DFT results

DFT (PBEsol) run on Ba2Rh2Zn [R-3m] (remark: doubtful) finished: DOS near E_F (about ±0.2 eV) = 0.821 states/eV per atom
DFT (r2SCAN) run on MgCuPdAu [Pmmm], on the lattice of MgPtPdAu finished: DOS near E_F (about ±0.2 eV) = 0.248 states/eV per atom, Fermi-surface average of v_F = 8.412 10⁵ m/s, intraband plasma frequency ω_p (isotropic average) = 5.937 eV, direction-averaged resistivity scaling figure of merit (ρ_0λ) = 14.38 10⁻¹⁶ Ω m²
PET-OMAD-S (machine-learned potential) run on AlPO4 [Cmcm] (remark: without LO-TO splitting) finished: highest phonon wavenumber at q = 0 (without LO–TO splitting) = 1172 cm^-1
DFT (LDA) run on magnesium mercury zinc selenide (Mg2HgZnSe4) [I-42m] finished: frequency of the lowest Γ-point optical mode (negative values denote imaginary frequencies) = 25.50 cm^-1
r²SCAN+D3(BJ)+SOC run on Hg2Zn2SSe3 [R3m] finished: ΔE_f = -0.53 eV per atom
mBEEF run on BaIn2 intermetallic [Imma] finished: volume per atom = 32.8 Å3/atom
r²SCAN+D3(BJ)-ATM run on BaAgCu intermetallic [P-6m2] finished: ρλ perpendicular to the c-axis = 18.75 10⁻¹⁶ Ω m², c-axis resistivity–mean free path product = 30.07 10⁻¹⁶ Ω m²
DFT (r2SCAN) run on yttrium scandium indium nitride (YSc2In2N5) [Imm2] (remark: doubtful) finished: hole effective mass (harmonic mean over directions) = 0.476 mₑ
DFT (PBEsol) run on rhombohedral Ba2BiTaO6, +1% biaxial strain parallel to (10-10) finished: frequency of the lowest Γ-point optical mode (negative values denote imaginary frequencies) = 60.23 cm^-1, average high-frequency dielectric constant = 5.689, direction-averaged n(0) = 2.385
hybrid DFT (HSE06) run on W2SiP [P4mm] finished: ΔE_f = -0.29 eV per atom
N12 run on lanthanum silver antimonide (LaAgSb) [P63/mmc] finished: ΔE_f = -0.77 eV per atom
hybrid DFT (HSE06) run on In3BP4 [Pmm2] finished: average electron effective mass = 0.30 mₑ
hybrid DFT (HSE06) run on kesterite Cu2ZnGeS4 [I-4], -3% biaxial strain in the (110) plane (remark: without LO-TO splitting) finished: highest phonon wavenumber at q = 0 (without LO–TO splitting) = 403 cm^-1
MS-B86bl run on lithium niobium telluride (LiNbTe2) [P63/mmc] finished: volume per atom = 22.7 Å3/atom
DFT (LDA) run on ordered ScTe0.5S0.5 [R3m] finished: volume per atom = 19.6 Å3/atom
PET-OMAD-S (machine-learned potential) run on AuCu I, -1% [100] uniaxial strain finished: total energy per atom referenced to zero strain = 0.417 meV per atom, uniaxial stress (tension positive) = -0.897 GPa